Simulation summary

Within BEEF-vdW on rev-vdW-DF2 geometries, an ordered monolayer of the carboxylic acid C3H6O2 (R-COOH → RCOO* + H*, R = ethyl, H* on a surface anion) on HfO₂(1̄11) (monoclinic, clean surface) (remark: this kind of calculation missed its lab check) is found to have a preferred areal density based on per-molecule energy (2.29 versus 4.58) of 2.29 molecules/nm².

An ordered monolayer of the carboxylic acid C12H25NO2 (R-COOH → RCOO* + ½ H2, R = 11-aminoundecyl) on bare Cu(111) surface was studied in r2SCAN+rVV10 on rev-vdW-DF2 geometries (remark: this kind of calculation missed its lab check), where its energetically most favorable coverage on a per-molecule basis (out of 3.64, 4.55 and 5.21) equals 4.55 molecules/nm².

An ordered monolayer of the thiol C6H6S (R-SH → RS* + ½ H2, R = phenyl) on bare W(110) surface was studied in rev-vdW-DF2 (remark: this kind of calculation missed its lab check), where its energetically most favorable coverage on a per-molecule basis (out of 3.54, 4.04 and 4.72) equals 3.54 molecules/nm².

An ordered monolayer of the aminosilane C15H35NSi (O-H* + R-SiMe2(NMe2) → O-SiMe2R* + HNMe2, R = undecyl) on hydroxylated α-Al₂O₃(0001) surface with 15.3 bridging OH groups per nm² was studied in BEEF-vdW on rev-vdW-DF2 geometries (remark: this kind of calculation missed its lab check), where its energetically most favorable coverage on a per-molecule basis (out of 2.04, 2.56 and 3.41) equals 2.56 molecules/nm².